Measurements on Lu2Te3 (Fddd) find a density of 7.8 g/cm³. We ran r2SCAN on orthorhombic Lu2Te3 (lutetium(III) telluride) [No. 70] and found that its ρ is 7.31 g/cc, its energy above the lowest-energy combination of other phases is -149 meV/atom and its cohesive energy is 4.65 eV per atom.
When Sc5Te4 [I4/m] is calculated with r²SCAN+rVV10, the ρ is 5.08 g/cc, the energy above the lowest-energy combination of other phases is 68 meV/atom, the cohesive energy is 4.61 eV per atom and the density of states at the Fermi level is 0.69 per eV per atom.
We ran r2SCAN on cubic Zr3Al2N [No. 213] and found that its ρ is 5.64 g/cc, its energy above the lowest-energy combination of other phases is 55 meV/atom, its cohesive energy is 5.81 eV per atom and its density of states at the Fermi level is 0.45 per eV per atom.
We ran r2SCAN on Cu3TaTe2S2 [Cmm2] and found that its ρ is 6.09 g/cc, its energy above the lowest-energy combination of other phases is 5 meV/atom and its cohesive energy is 4.28 eV per atom.
We ran r2SCAN on cubic InCr4S8 [No. 216] and found that its ρ is 3.77 g/cc, its energy above the lowest-energy combination of other phases is 20 meV/atom, its cohesive energy is 4.01 eV per atom and its density of states at the Fermi level is 0.76 per eV per atom.
We ran PBEsol on hexagonal Ta2GaN [No. 194] and found that its ρ is 13.76 g/cc, its energy above the lowest-energy combination of other phases is 97 meV/atom and its density of states at the Fermi level is 0.30 per eV per atom.
When monoclinic TiTe3 (titanium tritelluride) [No. 11] is calculated with vdW-DF3-opt2, the ρ is 6.70 g/cc, the energy above the lowest-energy combination of other phases is 23 meV/atom and the density of states at the Fermi level is 0.39 per eV per atom.
We ran PBEsol on orthorhombic ordered Zr0.5Ti0.5Si [No. 31] and found that its ρ is 5.10 g/cc, its energy above the lowest-energy combination of other phases is 24 meV/atom and its density of states at the Fermi level is 0.26 per eV per atom.
We ran r2SCAN on rhombohedral Y2Zr2N3 [No. 166] and found that its ρ is 6.19 g/cc, its energy above the lowest-energy combination of other phases is 97 meV/atom, its cohesive energy is 6.47 eV per atom and its density of states at the Fermi level is 0.42 per eV per atom.
We ran r2SCAN on RbInMo6Se6 [P-6] and found that its ρ is 6.25 g/cc, its energy above the lowest-energy combination of other phases is 3 meV/atom and its cohesive energy is 4.41 eV per atom.
We ran r²SCAN+rVV10 on hexagonal LaAl5 [No. 191] and found that its ρ is 3.82 g/cc, its energy above the lowest-energy combination of other phases is 38 meV/atom, its cohesive energy is 4.11 eV per atom and its density of states at the Fermi level is 0.49 per eV per atom.
When monoclinic Li3TaO4 (lithium orthotantalate) [No. 13] is calculated with r2SCAN, the ρ is 5.93 g/cc, the energy above the lowest-energy combination of other phases is -25 meV/atom and the cohesive energy is 5.72 eV per atom.
When triclinic Ga11RuSe30 [No. 1] is calculated with r²SCAN+rVV10, the ρ is 5.14 g/cc, the energy above the lowest-energy combination of other phases is 76 meV/atom and the cohesive energy is 3.30 eV per atom.
When InGaAl2O6 [C2/c] is calculated with r2SCAN, the ρ is 4.79 g/cc, the energy above the lowest-energy combination of other phases is 104 meV/atom and the cohesive energy is 5.48 eV per atom.
When KGaTe2 [Fdd2] is calculated with r²SCAN+rVV10, the ρ is 4.25 g/cc and the cohesive energy is 3.02 eV per atom.
We ran r2SCAN on monoclinic Fe3Al8 [No. 15] and found that its ρ is 4.29 g/cc, its energy above the lowest-energy combination of other phases is 10 meV/atom, its cohesive energy is 4.12 eV per atom and its density of states at the Fermi level is 0.24 per eV per atom.
We ran r2SCAN on Tl2Pt2O7 pyrochlore (ISPIN = 1) and found that its ρ is 11.44 g/cc and its cohesive energy is 4.07 eV per atom.
When cubic K3SbS4 (potassium thioantimonate) [No. 217] is calculated with r2SCAN, the ρ is 2.62 g/cc, the energy above the lowest-energy combination of other phases is 7 meV/atom and the cohesive energy is 3.18 eV per atom.
We ran r²SCAN+U on triclinic LiTi2O4 [No. 2] and found that its ρ is 3.69 g/cc and its energy above the lowest-energy combination of other phases is 70 meV/atom.
As measured, AlSb (F-43m) has a density of 4.279 g/cm³ (zincblende). We ran LDA on B3 aluminum antimonide and found that its ρ is 4.34 g/cc and its energy above the lowest-energy combination of other phases is -150 meV/atom.
When hexagonal Zr6NiSn2 [No. 189] is calculated with r2SCAN, the ρ is 7.23 g/cc, the energy above the lowest-energy combination of other phases is -6 meV/atom, the cohesive energy is 5.52 eV per atom and the density of states at the Fermi level is 0.82 per eV per atom.
We ran r²SCAN+rVV10 on monoclinic BaSiP2 [No. 15] and found that its ρ is 3.80 g/cc, its energy above the lowest-energy combination of other phases is 55 meV/atom and its cohesive energy is 4.37 eV per atom.
When TaTe2 (C2/m) is measured, the density is 9.4 g/cm³. When hexagonal TaTe2 (tantalum ditelluride) [No. 194] is calculated with LDA, the ρ is 9.52 g/cc, the energy above the lowest-energy combination of other phases is 50 meV/atom and the density of states at the Fermi level is 1.14 per eV per atom.
When monoclinic Gd7BiNb8O32 [No. 5] is calculated with r2SCAN, the ρ is 6.95 g/cc, the energy above the lowest-energy combination of other phases is 3 meV/atom and the cohesive energy is 6.87 eV per atom.
We ran r2SCAN on orthorhombic LuAlSi [No. 63] and found that its ρ is 6.92 g/cc, its energy above the lowest-energy combination of other phases is -8 meV/atom, its cohesive energy is 4.81 eV per atom and its density of states at the Fermi level is 0.26 per eV per atom.
When ScSi2 [Cmcm] is calculated with r2SCAN, the ρ is 3.33 g/cc, the cohesive energy is 4.96 eV per atom and the density of states at the Fermi level is 0.346 per eV per atom.
We ran r²SCANh on monoclinic Lu6In5TiO18 [No. 8] and found that its ρ is 8.14 g/cc and its energy above the lowest-energy combination of other phases is 66 meV/atom.
We ran optB86b-vdW on NaNb2Te4 [P3m1] and found that its ρ is 6.32 g/cc, its energy above the lowest-energy combination of other phases is 47 meV/atom and its density of states at the Fermi level is 0.63 per eV per atom.
When monoclinic CrICl2 [No. 12] is calculated with rev-vdW-DF2, the ρ is 3.97 g/cc and the energy above the lowest-energy combination of other phases is 8 meV/atom.
When Cr4OsGaC2 [P-6m2] is calculated with r2SCAN, the ρ is 9.27 g/cc, the energy above the lowest-energy combination of other phases is 39 meV/atom, the cohesive energy is 5.01 eV per atom and the density of states at the Fermi level is 0.70 per eV per atom.
When triclinic Ca16CoSi7O32 [No. 1] is calculated with r2SCAN, the ρ is 3.38 g/cc, the energy above the lowest-energy combination of other phases is 20 meV/atom and the cohesive energy is 6.07 eV per atom.
When trigonal Ti16F [No. 164] (ISPIN = 1) is calculated with r2SCAN, the ρ is 4.61 g/cc, the cohesive energy is 4.68 eV per atom and the density of states at the Fermi level is 0.983 per eV per atom.